We ran r²SCAN+rVV10 on the Ir(111)/Pca2_1-Hf0.5Zr0.5O2(111)/Ir(111) junction in short circuit (6 cation planes thick, ordered alloy, fcc Ir strained to fit the film, abrupt single-domain model, polarization counted from cubic fluorite, with 1/2 O removed for each outermost cation at its top interface, polarized toward the top interface, at the interface that the polarization points away from) (remark: not checked against measurements) and found that its area-normalised count of contacts from film oxygen to electrode iridium is 8.8 per nm², its shortest distance from a film oxygen atom to an electrode iridium atom is 1.98 Å, its mean separation of film O and electrode Ir atoms in contact across the interface is 2.16 Å, its area-normalised count of contacts from film hafnium to electrode iridium is 15.5 per nm², its shortest distance from a film hafnium atom to an electrode iridium atom is 2.99 Å and its mean separation of film Hf and electrode Ir atoms in contact across the interface is 3.44 Å.